First-principles data

Calculations on a C atom (in CH3; bonded to 3 H, and to Ge of the surface) of the adsorbed product of the step AlMe2(OiPr) → AlMe(OiPr)* + Me* on clean Ge(100)-p(2×2) surface with asymmetric dimers (adsorbed at an areal density of 0.78/nm²) with HSE06 ΔSCF on r²SCAN+rVV10 geometries (remark: its lab check passed, but had no case like this; the product may have lower forms) yield a C 1s core ionization energy (relative to the vacuum level of the surface with no adsorbate, calibrated using one experimental peak) of 288.61 eV.
With r²SCAN ΔSCF on r²SCAN+rVV10 geometries, we obtain for a C atom (bonded to 2 H, C and Al; C-C 1.53 Å, C-Al 1.98 Å) of intact adsorbed AlEt3 on bare (0001)-oriented cobalt surface (adsorbed at an areal density of 1.19/nm²) (remark: its lab check passed, but had no case like this; partly dissociated, with a bond stretched by over 18%; at best metastable, as a reacted form is lower) a C 1s core-level binding energy relative to E_F (calibrated against one experimental peak) of 283.36 eV.
Calculations on a C atom (in C2H3O2; bonded to 3 H and C) of reacted acetic acid (split into C2H3O2 (on C and Si) and H (on C)) on bare 4H-SiC(11-20) (adsorbed at an areal density of 0.93/nm²) with r²SCAN ΔSCF on r²SCAN+rVV10 geometries (remark: other products may be lower) yield a C 1s core ionization energy (relative to the vacuum level of the surface with no adsorbate, calibrated using one experimental peak) of 289.77 eV, a C 1s BE shift from the substrate signal of 1.97 eV, an initial-state contribution to the C 1s core-level shift relative to the substrate peak of 0.20 eV and a screening component of the substrate-referenced carbon 1s binding-energy shift of 1.77 eV.
With PBEsol ΔSCF on r²SCAN+rVV10 geometries, we obtain for a C atom (bonded to H and 2 C, and to Cu of the surface) of intact adsorbed acetylacetone (enol) on bare Cu(100) (coverage 0.99 per nm²) (remark: its lab check passed, but had no case like this) a C 1s core-level binding energy relative to E_F (calibrated against one experimental peak) of 284.24 eV.
Calculations on a C atom (bonded to O and 2 C) of intact adsorbed acetylacetone (enol) on clean bixbyite In2O3(111) surface (adsorbed at an areal density of 0.56/nm²) with HSE06 ΔSCF on r²SCAN+rVV10 geometries (remark: at best metastable, as a reacted form is lower) yield a C 1s core ionization energy (relative to the vacuum level of the surface with no adsorbate, calibrated using one experimental peak) of 291.15 eV.
Calculations on a C atom (in C6H8Ru; bonded to H, 2 C and Ru; one of 4 alike) of reacted (benzene)(1,3-cyclohexadiene)ruthenium (split into C6H8Ru (on O and Ru) and C6H6 (with no bond to the surface)) on Ru(0001)-(2×2) with 0.25 ML of O in hcp sites (adsorbed at an areal density of 0.99/nm²) with PBEsol ΔSCF on r²SCAN+rVV10 geometries (remark: its lab check passed, but had no case like this; other products may be lower) yield a C 1s core-level binding energy relative to E_F (calibrated against one experimental peak) of 284.11 eV.
With PBEsol ΔSCF on r²SCAN+rVV10 geometries, we obtain for a C atom (in C5H5Zr; bonded to H, 2 C and Zr; one of 5 alike) of the adsorbed product of the step O-H* + (O)2Zr(C5H5)(NMe2)* → (O)3Zr(C5H5)* + HNMe2 (earlier: ZrCp(NMe2)3 binds at O-H and loses NMe2 as HNMe2, then the grafted group loses NMe2 as HNMe2 to another O-H) on amorphous SiO2 surface with OH at an areal density of 4.1 nm⁻² (adsorbed at an areal density of 0.69/nm²) (remark: its lab check passed, but had no case like this; one small patch, and a learned potential made the glass; the surface is metastable, as it has a lower form; the product may have lower forms) a C 1s core ionization energy (relative to the vacuum level of the surface with no adsorbate, calibrated using one experimental peak) of 290.57 eV.
Calculations on a C atom (bonded to 3 H and C) of intact adsorbed EtOH on clean amorphous Al2O3 surface (adsorbed at an areal density of 0.90/nm²) with PBEsol ΔSCF on r²SCAN+rVV10 geometries (remark: one small patch, and a learned potential made the glass; at best metastable, as a reacted form is lower) yield a C 1s core ionization energy (relative to the vacuum level of the surface with no adsorbate, calibrated using one experimental peak) of 291.16 eV.
Calculations on a C atom (bonded to H and 2 C, and to Ni of the surface) of intact adsorbed RuCp2 on bare NiSi(010), in the setting Pnma, whose b is the shortest axis (coverage 0.89 per nm²) with RPBE ΔSCF on r²SCAN+rVV10 geometries (remark: its lab check passed, but had no case like this; the thin slab distorts; the surface is metastable, as it has a lower form; partly dissociated, with a bond stretched by over 18%) yield a C 1s core-level binding energy relative to E_F (calibrated against one experimental peak) of 284.18 eV.
With PBEsol ΔSCF on r²SCAN+rVV10 geometries, we obtain for a C atom (in C5H7O2, which has no bond to the surface; bonded to O and 2 C; one of 2 alike) of reacted acetylacetone (enol) (split into C5H7O2 (with no bond to the surface) and H (on N)) on (10-10) surface of GaN with one NH2 group bound to each outermost gallium atom and one hydrogen atom to each outermost nitrogen atom (adsorbed at an areal density of 1.01/nm²) (remark: its lab check passed, but had no case like this; other products may be lower) a C 1s core ionization energy (relative to the vacuum level of the surface with no adsorbate, calibrated using one experimental peak) of 290.74 eV.
With r²SCAN ΔSCF on r²SCAN+rVV10 geometries, we obtain for a C atom (in C11H25HfN3; bonded to 3 H and N; C-N 1.47 Å) of reacted HfCp(NMe2)3 (turned into C11H25HfN3 (with H2 from the slab, on O)) on hydroxylated (010) surface of β-Ga2O3 with OH densities of 5.8 nm⁻² (terminal) and 5.8 nm⁻² (bridging) (adsorbed at an areal density of 0.73/nm²) (remark: its lab check passed, but had no case like this; other products may be lower) a C 1s core ionization energy (relative to the vacuum level of the surface with no adsorbate, calibrated using one experimental peak) of 291.72 eV.
With RPBE ΔSCF on r²SCAN+rVV10 geometries, we obtain for a C atom (bonded to H and 2 C, and to Ir of the surface; one of 3 alike) of intact adsorbed HfCp(NMe2)3 on bare (111)-oriented iridium surface (adsorbed at an areal density of 0.98/nm²) (remark: its lab check passed, but had no case like this; partly dissociated, with a bond stretched by over 18%) a C 1s core-level binding energy relative to E_F (calibrated against one experimental peak) of 283.71 eV.